Calculated properties

Calculations on diffusion of the interstitial O along the Σ3 (112)[1-10] symmetric tilt grain boundary in L12 Al3Sc with PBEsol (remark: not checked against measurements) yield a segregation energy of the defect from the Al3Sc lattice interior (negative = trapped at the boundary) of -1.12 eV.